DFT results

Task: estimate the r2SCAN+rVV10 result for a surface N atom (bonded to 5 Ti, and to Hf of the adsorbate; 0.3 Å above the adsorbate-free surface's top heavy atom) beside intact adsorbed HfCp(NMe2)3 on bare TiN(100) (coverage 0.86 per nm²).
Answer: shortest N–Ti bond length 2.16 Å, largest bonded N–Ti distance 2.30 Å and distance from surface N to the bonded Hf atom of the adsorbate 2.31 Å